{"compound": "amorphous Ga2O3 (a-Ga2O3)", "system": "Ga atom (bonded to 4 O at 1.85 to 1.88 Å) (the lower in coupling of 2 such), quenched structure 4, no defects", "method": "LAK on r²SCAN geometries", "remark": "such values missed their lab check; a learned potential made the glass", "gallium-71 quadrupolar coupling C_Q [MHz]": 20.3}
{"compound": "amorphous In-Ga-Zn oxide (In:Ga:Zn = 1:3:2)", "system": "Ga atom (bonded to 4 O at 1.85 to 1.87 Å), defect-free, quenched sample 1", "method": "r2SCAN", "remark": "such values missed their lab check; a learned potential made the glass", "gallium-71 quadrupolar coupling C_Q [MHz]": 22.3, "asymmetry parameter of the nuclear quadrupole interaction": 0.71}
{"compound": "a-InGaZnO4 (cooling rate 3 K/ps)", "system": "Ga atom (bonded to 4 O; 3.43 Å from the defect) at an O vacancy holding one H (charge +1; as H on metal; the missing O was bonded to 1 In and 2 Ga; nearest metals Ga at 1.5 Å, Ga at 2.0 Å, In at 2.5 Å, In at 3.2 Å and Ga at 3.6 Å)", "method": "HSE06 on r²SCAN geometries", "remark": "such values missed their lab check; a learned potential made the glass; includes a lasting rearrangement of the glass", "gallium-71 quadrupolar coupling C_Q [MHz]": 17.8}
{"compound": "amorphous InGaO_x (In/Ga = 3/1)", "system": "Ga atom (bonded to 4 O; 3.76 Å from the defect) (the higher in coupling of 2 such) at interstitial H (charge -1; as H on metal; nearest metals In at 1.9 Å, In at 2.0 Å, In at 3.2 Å, In at 3.4 Å and In at 3.5 Å)", "method": "r2SCAN", "remark": "such values missed their lab check; a learned potential made the glass; usually not the lowest form at this charge", "gallium-71 quadrupolar coupling C_Q [MHz]": 15.3, "asymmetry parameter of the nuclear quadrupole interaction": 0.40}
{"compound": "amorphous GaZnO_x (Ga/Zn = 1/2)", "system": "Ga atom (bonded to 4 O; 3.16 Å from the defect) at an O vacancy holding two H (charge 0; as two H on metals; the missing O was bonded to 2 Ga and 1 Zn; nearest metals Ga at 1.8 Å, Zn at 2.0 Å, Zn at 2.5 Å, Zn at 2.6 Å and Zn at 3.5 Å)", "method": "r2SCAN", "remark": "such values missed their lab check; a learned potential made the glass; includes a lasting rearrangement of the glass", "gallium-71 quadrupolar coupling C_Q [MHz]": 15.1, "asymmetry parameter of the nuclear quadrupole interaction": 0.29}
{"compound": "amorphous 1:2:1 indium-gallium-zinc oxide", "system": "Ga atom (bonded to 4 O at 1.81 to 1.90 Å), quenched structure 3, no defects", "method": "LAK on r²SCAN geometries", "remark": "such values missed their lab check; a learned potential made the glass", "gallium-71 quadrupolar coupling C_Q [MHz]": -26.0}
{"compound": "amorphous 4:2:3 indium-gallium-zinc oxide", "system": "Ga atom (bonded to 4 O at 1.83 to 1.91 Å), quenched structure 5, no defects", "method": "r2SCAN", "remark": "such values missed their lab check; a learned potential made the glass", "gallium-71 quadrupolar coupling C_Q [MHz]": -13.4, "asymmetry parameter of the nuclear quadrupole interaction": 0.28}
{"compound": "amorphous 2:1:1 indium-gallium-zinc oxide", "system": "Ga atom (bonded to 4 O at 1.79 to 1.90 Å), quenched structure 7, no defects", "method": "r²SCAN with semicore states", "remark": "such values missed their lab check; a learned potential made the glass", "gallium-71 quadrupolar coupling C_Q [MHz]": -17.5}